compound	symmetry	theory	largest lasting magnetic moment of any d shell in the paramagnetic regime [μ_B]	largest instantaneous d-shell moment m_inst [μ_B]	quasiparticle mass enhancement factor m*/mb
Ni4Sn5Ge3	P-43m	PBEsol+DMFT	0.029	0.954	1.133